With DFT (r2SCAN), we obtain for Al2Y (P63/mmc) a first-neighbor distance r(Al–Al) of 2.70 Å and an Y–Al nearest-neighbor distance of 3.23 Å.